1. VBe7Sn8Sb16 (space group P1): r2SCAN K_0 50 GPa